L12 VPd₃ (spins tetrahedral) was studied in DFT (PBEsol), where its calculated band gap equals 0.00 eV.

Within DFT (PBEsol), ZnNi5 in Cmmm (-1.5% uniaxial strain along [100]) is found to have a density of states within about 0.2 eV of the Fermi level of 1.258 states/eV per atom, a spin polarisation near the Fermi level of -57.23 %, a largest spin moment on one atom of 0.433 μB, an energy relative to the unstrained cell of 1.060 meV/atom and a uniaxial stress, positive in tension of -2.147 GPa.

Within DFT (PBEsol), MnPdNi₆ in P-6m2, No. 187 is found to have a net magnetic moment of 0.95 μB/atom.

Within DFT (PBEsol), MnFeGe₂ in P4/mmm, No. 123 (on the lattice of MnFeSi2) is found to have a calculated band gap of 0.00 eV.